First-principles data

hydroxylated α-Al2O3(0001), with 15.3 bridging OH per nm², band of the bend of OH bonded to two Al and Ti (mixed with the bend of OH bonded to two Al; the 4th highest in wavenumber of 4 such; one mode per cell) at the reacting site after the step O-SiMe3* + TiCl4 → O-TiCl3* + SiMe3Cl (earlier: SiMe3(NMe2) binds at O-H and loses NMe2 as HNMe2), 1.4 nm² cell
functional: r2SCAN+rVV10
remark: the product may have lower forms
contribution of the assigned motion to the band: 60 %

β-Si₃N₄(0001) covered with NH₂ (6.0 nm⁻²) and NH (6.0 nm⁻²), band of the antisymmetric deformation of CH3 bonded to N (mixed with the antisymmetric deformation of CH3 bonded to C; 2 modes per cell) at the reacting site after the step N-Hf(NH2)(NEtMe)2* + NH3 → N-Hf(NH2)2(NEtMe)* + HNEtMe (earlier: Hf(NEtMe)4 binds at N-H and loses NEtMe as HNEtMe, then NH3 replaces the grafted group's NEtMe with NH2, releasing HNEtMe), computational cell 1.5 nm² in area
functional: r2SCAN+rVV10
remark: the product may have lower forms
contribution of the assigned motion to the band: 74 %

amorphous SiO₂ surface carrying 4.1 × 10¹⁴ OH/cm², band of the twist of CH2 bonded to two C (mixed with the C-C stretch of CH2 bonded to C and N; rock of CH2 bonded to C and N; the lower in wavenumber of 2 such; one mode per cell) at the reacting site after the step O-H* + SiMe3(NC4H8) → O-SiMe2(NC4H8)* + CH4, computational cell 1.5 nm² in area
functional: r2SCAN+rVV10
remark: one small patch, and a learned potential made the glass; the product may have lower forms
contribution of the assigned motion to the band: 22 %

hydroxylated monoclinic HfO₂(1̄11) with terminal and bridging OH densities of 2.3 and 2.3 nm⁻² respectively, band of the bend of OH bonded to two Hf (mixed with the antisymmetric Hf-O stretch of O bonded to two Hf; the 4th highest in wavenumber of 4 such; one mode per cell) at the reacting site after the step O-H* + Hf(OMe)4 → O-Hf(OMe)3* + MeOH, computational cell 1.3 nm² in area
functional: r2SCAN+rVV10
remark: the product may have lower forms
contribution of the assigned motion to the band: 73 %

bare (0001)-oriented Ru, band of the rock of CH3 bonded to Ru and Si (mixed with the rock of CH3 bonded to Si; the 3rd highest in wavenumber of 3 such; 3 modes per cell) at the reacting site after the step SiHMe3 → SiMe3* + H*, computational cell 1.0 nm² in area
functional: r2SCAN+rVV10
remark: the product may have lower forms
contribution of the assigned motion to the band: 68 %

clean wurtzite ZnO(101̄0), band of the antisymmetric Hf-O stretch of O bonded to Hf and three Zn (mixed with the Zn-O stretch of O bonded to Hf and three Zn; one mode per cell) at the reacting site after the step HfCl4 → HfCl3* + Cl*, computational cell 1.3 nm² in area
functional: r2SCAN+rVV10
remark: the product may have lower forms; less sure, as it couples to atoms that were held
contribution of the assigned motion to the band: 54 %

bare (110)-oriented Mo, band of the twist of CH2 bonded to C and three Mo (mixed with the twist of CH2 bonded to C and two Mo; one mode per cell) at the reacting site after the step Et* → CH2=CH2* + H* (earlier: Et is adsorbed alone), computational cell 1.1 nm² in area
functional: r2SCAN+rVV10
remark: the product may have lower forms
contribution of the assigned motion to the band: 43 %